Simulation summary

r²SCAN gives GaAl2P2As [No. 119] (+4.5% uniaxial strain along [110]) a length of lattice vector a of 3.977 Å, a cell length c of 16.37 Å, a density of 3.347 g/cm^3, a ⟨d_NN⟩ of 2.401 Å, a minimum first-shell coordination distance d_min of P of 2.390 Å and a maximum first-shell bond length around phosphorus of 2.397 Å.
GGA-PBEsol gives PtAg3Zn4 [No. 123] a frequency of the lowest Γ-point optical mode (negative values denote imaginary frequencies) of 49.44 cm^-1.
GGA-PBEsol gives IrAgCu3 [Cm] (+3.6% biaxial strain in the (001) plane) a calculated VBM–CBM gap of 0.00 eV.
r²SCAN predicts that Be2Si2AsP3 [No. 5] has an ε_s of 10.1.
HSE06 predicts that TaNbGe3As [No. 8] has a V/N of 17.6 Å^3/atom.
HISS+SOC predicts that AgHg2GaS4 [No. 121] (+1% biaxial strain in the (001) plane) has a V/N of 23.4 Å^3/atom.
HSE06 gives TaMoSi [No. 189] (remark: without LO-TO splitting) an ω_max(Γ) of 466 cm^-1.
HSE06 gives Gd3RbTl2S6 [No. 12] (remark: without LO-TO splitting) an ω_max(Γ) of 265 cm^-1.
r²SCAN gives ZrNbSn2Sb2 [No. 99] an enthalpy of formation of -0.35 eV/atom.
HSE06 predicts that SnSi7 [Amm2] (on the lattice of GeSi7) has a calculated VBM–CBM gap of 0.55 eV.
r²SCAN gives MoCo2B2 [No. 139] a density of 8.507 g/cm^3, a ⟨d_NN⟩ of 2.052 Å, a length of lattice vector a of 3.298 Å, a cell length c of 8.451 Å and an avg. NN distance at the Mo site (16 neighbors) of 2.594 Å.
GGA-PBEsol predicts that Sc2HfCdC [No. 123] has a ρλ perpendicular to the c-axis of 32.79 10⁻¹⁶ Ω m², a ρ × λ parallel to the c axis of 32.99 10⁻¹⁶ Ω m², a Poisson's ratio (Voigt–Reuss–Hill average) of 0.204, a polycrystalline longitudinal elastic wave velocity v_l of 5.675 km/s, a transverse acoustic velocity v_T in polycrystalline form of 3.461 km/s and a Debye temperature from elastic constants of 434.0 K.
rev-vdW-DF2 predicts that SbAsSSe2 [C2/m] has a bulk modulus B of 38 GPa.
PET-OMat-S (machine-learned potential) predicts that Ti3ZnC [No. 194] has an enthalpy of formation of -0.43 eV/atom.
PET-OMat-S (machine-learned potential) gives SrCaPb2TeSe3 [No. 6] a V/N of 31.2 Å^3/atom.
r²SCAN predicts that Ag2B2TeS2Se [No. 5] has an ε_s of 11.8.
LAK gives Ca2Sn2GeP [P4mm] (remark: doubtful: it includes the strain energy of another functional's geometry) an enthalpy of formation of -0.46 eV/atom.
RPA@r²SCAN gives KAlGe [No. 187] an enthalpy of formation of -0.23 eV/atom.
r²SCAN predicts that Y2RuCo3 [No. 166] has an enthalpy of formation of -0.20 eV/atom.
r²SCAN gives Pb7S2Se2Te3 [C2/m] a frequency of the lowest Γ-point optical mode (negative values denote imaginary frequencies) of -29.99 cm^-1.
GGA-PBEsol predicts that Li2Zn2AsP [Cm] has a transverse acoustic velocity v_T in polycrystalline form of 3.077 km/s and a Debye temperature from elastic constants of 407.8 K.
HSE06+D3 gives NS [No. 14] (at 6 GPa) (remark: doubtful: a label or description may not fit the structure that was computed) a calculated minimum vertical band gap of 2.914 eV.
HSE06 predicts that Hf3ZrCN3 [No. 156] has a DOS near E_F (about ±0.2 eV) of 0.200 states/eV per atom.
r²SCAN predicts that Ga4CO4 [No. 82] has an ε_s of 7.8.
GGA-PBEsol gives Lu6CoO12 [No. 148] (remark: without LO-TO splitting) an ω_max(Γ) of 604 cm^-1.
GGA-PBEsol gives Cs3KPt2H4 [No. 115] a hole effective mass (harmonic mean over directions) of 3.819 mₑ, a C11 of 31.70 GPa, a C12 of 12.37 GPa, a C13 of 7.24 GPa and a C33 of 16.92 GPa.
HSE06 gives hcp Cd [P63/mmc] a DOS near E_F (about ±0.2 eV) of 0.189 states/eV per atom and a Fermi-surface average of v_F of 16.18 10⁵ m/s.
GGA-PBEsol gives Cu2ZnSiS4 [No. 7] (+2% uniaxial strain along [100], other dimensions held) (remark: without LO-TO splitting) an ω_max(Γ) of 491 cm^-1.
r²SCAN predicts that BaRhAl4Si2 [P4/mmm] has an enthalpy of formation of -0.57 eV/atom.
HSE06 gives SnB2TiSe6 [No. 148] a V/N of 23.5 Å^3/atom.
GGA-PBEsol predicts that MgZr3Zn2NiAl2 [No. 38] has a frequency of the lowest Γ-point optical mode (negative values denote imaginary frequencies) of 125.9 cm^-1.
r²SCAN+D3(BJ) predicts that HfTa2N [P4/nmm] (at 4 GPa) has a V/N of 14.7 Å^3/atom.